Computed values

rhombohedral TaNbHf3Mn (R3m); LDA; density of states N(E) averaged over approximately EF ± 0.2 eV 0.865 states/eV per atom
orthorhombic Ni3Ir (Pmm2), with the lattice vectors of Ru3Ir; GGA-PBEsol; density of states N(E) averaged over approximately EF ± 0.2 eV 1.924 states/eV per atom; mean Fermi velocity ⟨vF⟩ 1.691 10⁵ m/s; spin polarization near EF -55.30 %; maximum local spin moment 0.847 μ_B